First-principles data

Formula & Symmetry & Case & Theory & Lowest ω$_{opt}$(Γ) (< 0 if imaginary) [1/cm] \\
\hline
Pb$_3$MgSnTe$_5$ & R3m, No. 160 & - & PET-OMAD-S (machine-learned potential) & 32.15 \\
YPd & Cmcm, No. 63 & lattice parameters set to YNi values & DFT-PBEsol & 97.42 \\